Calculated properties

Indium on the gallium site in CuPt-ordered Ga0.5Al0.5As (on 1 of 7 sublattice sites) was studied in DFT (PBEsol) (remark: doubtful: it includes the strain energy of another functional's geometry), where its energy of substitution equals 0.30 eV.

Aluminum on the cadmium site (site 2 of 4) in ordered CdSe0.75Te0.25 (space group P3m1, no. 156) (on 1 of 16 sublattice sites) was studied in BLYP+D3(BJ) (remark: doubtful: it includes the strain energy of another functional's geometry), where its energy of substitution equals -0.03 eV.

Within r2SCAN meta-GGA, oxygen on the carbon site in rock salt TiC (space group Fm-3m, no. 225) (on 1 of 16 sublattice sites) is found to have an energy of substitution of -4.46 eV.

Rhenium on the niobium site in C11b NbSi2 (on 1 of 9 sublattice sites) was studied in DFT (PBE) (remark: doubtful: it includes the strain energy of another functional's geometry), where its energy of substitution equals -0.05 eV.

Within DFT (PBEsol), arsenic on the silicon site (next to 2 C) in Si3C (space group P-4m2, no. 115) (1-in-24 doping, with +1.2% equibiaxial strain parallel to (001)) is found to have an energy of substitution of 1.11 eV.

Within SevenNet-l3i5 (machine-learned potential), Pb substituting for Li in KLiTe (space group P4/nmm) (under +1.5% of biaxial strain in the (001) plane, 1 in 8) is found to have an energy of substitution of 1.69 eV.

Phosphorus on the silicon site (site 1 of 3) in 6H-SiC (on 1 of 24 sublattice sites) was studied in PET-OMat-S (machine-learned potential), where its energy of substitution equals 0.80 eV.

Nb substituting for Hf (site 3 of 3) in HfSiC2 (space group P3m1) (1 in 12) was studied in SevenNet-l3i5 (machine-learned potential), where its energy of substitution equals 0.28 eV.